Task: estimate the r2SCAN+rVV10 result for GaCl3 adsorbed on a full inhibitor layer of aniline (bound by aniline + OH* → C6H6N* + H2O; 4.2 per nm²) on a-HfO2 with a surface OH coverage of 6.7 per nm² (1.19 nm² cell) (remark: one patch of a glass that a learned potential made).
Answer: smallest separation between an Ga atom of the molecule and an C atom of an inhibitor 2.19 Å, vertical position of the precursor's Ga atom relative to the topmost non-hydrogen atom of the unperturbed layer, positive above 1.1 Å and Bader net charge of the adsorbate -0.26 e

Task: estimate the r2SCAN+rVV10 result for GaCl3 adsorbed on a full inhibitor layer of aniline (bound by aniline + OH* → C6H6N* + H2O; 4.5 per nm²) on a-Al2O3 with a surface OH coverage of 7.2 per nm² (1.11 nm² cell) (remark: one patch of a glass that a learned potential made; the slab has a lower form).
Answer: smallest separation between an Ga atom of the molecule and an C atom of an inhibitor 2.22 Å, vertical position of the precursor's Ga atom relative to the topmost non-hydrogen atom of the unperturbed layer, positive above 1.5 Å and Bader net charge of the adsorbate -0.24 e